Calculations on K₅AuAs₂ (P6₃/mmc) with r2SCAN+rVV10 yield an energy above the convex hull of 0.0 meV per atom, a cohesive energy (E_coh) of 2.37 eV per atom, a ρ_calc of 3.36 g cm⁻³ and a formation energy with SOC of -0.550 eV per atom.
Calculations on Cs₂RbPaS₄ (P2/m) with r2SCAN+rVV10 shifted to the HSE06 gap yield a RI (long-wavelength limit) of 2.08, an electronic dielectric constant of 4.33, a RI at 589 nm of 2.19, a long-wavelength birefringence of 0.176, an optical birefringence at 589 nm of 0.219 and a Vd of 11.
Calculations on ThPdAl (P-62m) with DFT (r2SCAN) yield an average QTAIM charge of Th of 1.57 e, an average QTAIM charge of Pd of -2.08 e and an average QTAIM charge of Al of 0.51 e.
With DFT (r2SCAN), we obtain for SrRh₄Zn₈ (I4/mmm) an enthalpy of formation of -0.40 eV per atom.
With DFT (r2SCAN), we obtain for Mg₂ScNbO₆ (R3) a 3d orbital population per Sc atom (occupied states) of 1.2, a band center ε_3d − E_VBM of occupied Sc states of -2.28 eV, a 4d orbital population per Nb atom (occupied states) of 2.5, a band center ε_4d − E_VBM of occupied Nb states of -3.48 eV, a 2p orbital population per O atom (occupied states) of 5.1 and a band center ε_2p − E_VBM of occupied O states of -1.81 eV.
With DFT (r2SCAN), we obtain for Nb₁₄MoAl (P4/mmm) an ε″ (interband, 0.5 eV) of 110, an ε″ (interband, 0.75 eV) of 80, an ε″ (interband, 1 eV) of 52, an ε″ (interband, 1.25 eV) of 42, an ε″ (interband, 1.5 eV) of 32 and an ε″ (interband, 2 eV) of 20.
With r2SCAN+U, we obtain for Ba₃Mn₂TaO₉ (C2/m) a net magnetization of 0.00 μB per atom.
With r2SCAN+rVV10 shifted to the HSE06 gap, we obtain for C16H13NO2 (P-1) a principal index of refraction at λ = 589 nm with vibration direction 42° from c of 1.62, an index of refraction at 30° to the b-axis for a wavelength of 589 nm of 1.93 and an index of refraction at 7° to the a-axis for a wavelength of 589 nm of 1.95.
Calculations on the 121Sb Mössbauer resonance in FrHgSbTe₃ (P2₁/m) with r2SCAN+rVV10 yield an isomer shift (IS) at the Sb site relative to InSb of -6.55 mm/s, a signed quadrupole coupling constant (QCC) of Sb of 3.75 mm/s, an antimony electric field gradient (Vzz) of -8.56 ×10²¹ V/m² and an antimony electric field gradient (EFG) asymmetry parameter of 0.17.
Calculations on C₂₁H₃₀AuF₆Sb (R3) with r2SCAN with spin–orbit coupling yield a spin splitting of the valence band of 30 meV, a VB spin-splitting coefficient α of 0.14 eV Å and a spin splitting of the conduction band of 0.00 meV.
With DFT (r2SCAN), we obtain for Sr₂Cu₃O₄Cl₂ (I4/mmm) a DOS effective mass md* of the conduction band of 1.9 m₀, an electron effective density of states (Nc) at 300 K of 6.5e+19 cm^-3, an energy offset of the next same-spin conduction band of 0.69 eV, an energy separation to the opposite-spin conduction band minimum of 0.04 eV, an effective mass of holes of 1.4 m₀ and a m*_DOS,h of 2.1 m₀.
With DFT (r2SCAN), we obtain for Sr₂MgAu₂ (C2/m) an average volume per atom of 28.2 A^3/atom.
Calculations on SrB₂Se₆ (Cmce) with r2SCAN+rVV10 shifted to the HSE06 gap yield a refractive index for 589 nm light polarised parallel to the a-axis of 2.80, a refractive index for 589 nm light polarised parallel to the b-axis of 2.49 and a refractive index at 589 nm for light polarized along c of 2.56.
With DFT (r2SCAN), we obtain for La₃Cu₂Zn₂Si₄ (Immm) a net magnetization of 0.04 μB per atom.
Calculations on Y₅Mg₂Ni₂ (Cmce) with DFT (r2SCAN) yield a wavelength of the dip in reflectivity of 410 nm and a dip reflectance of 49 %.
With r2SCAN+rVV10 shifted to the HSE06 gap, we obtain for C₅H₁₃N₃O₃ (P-1) a photon energy at which the direct absorption coefficient reaches 1 μm⁻¹ of 6.28 eV, a calculated onset energy in excess of the band gap Eg of 0.59 eV, a photon energy at which the direct absorption coefficient reaches 10 μm⁻¹ of 6.36 eV, a direct absorption coefficient at 589 nm of 0.00 per μm and a theoretical maximum power conversion efficiency of a 0.5 μm thick solar cell from direct absorption of 0.0 %.
With DFT (r2SCAN), we obtain for Ti2FeIr2AgAl2 (P-4m2) a 3d orbital population per Ti atom (occupied states) of 2.9, an EF-referenced center of mass of the occupied Ti 3d partial DOS of -2.54 eV, a 3d orbital population per Fe atom (occupied states) of 6.9, an EF-referenced center of mass of the occupied Fe 3d partial DOS of -1.97 eV, a 5d orbital population per Ir atom (occupied states) of 8.1 and an EF-referenced center of mass of the occupied Ir 5d partial DOS of -3.44 eV.
Calculations on HfV₂Al₄ (I4/mmm) with DFT (r2SCAN) yield an average volume per atom of 15.8 A^3/atom.
With DFT (r2SCAN), we obtain for PtAgAu₂ (P4/mmm) a silver electric field gradient (Vzz) of 2.14 ×10²¹ V/m² and a silver electric field gradient (EFG) asymmetry parameter of 0.00.
With r2SCAN+rVV10, we obtain for Ca7Bi3O2 (Cmmm) a Fermi-level density of states g(EF) in the presence of SOC of 0.32 per eV per atom.
With DFT (r2SCAN), we obtain for BaPtCuIn5 (Imm2) a bare plasma frequency ωpl of 4.31 eV, a root-mean-square Fermi velocity of 7.21 ×10⁵ m/s, a bulk resistivity × electron mean free path of 20.5 ×10⁻¹⁶ Ω m², a plasma frequency along the direction where it is lowest of 3.70 eV, a plasma frequency along the direction where it is highest of 4.89 eV and a figure of merit ρλ along the optimal transport axis of 16.0 ×10⁻¹⁶ Ω m².
Calculations on SrHfS₃ (R3c) with hybrid DFT (HSE06) yield a calculated bandgap of 2.30 eV.
Calculations on KNa₂InF₆ (R3) with DFT (r2SCAN) yield a 2p orbital population per F atom (occupied states) of 5.7 and a band center ε_2p − E_VBM of occupied F states of -0.77 eV.
With DFT (r2SCAN), we obtain for ErNi2Ge2 (I4/mmm) a maximum ρλ over the transport axes of 12.4 ×10⁻¹⁶ Ω m².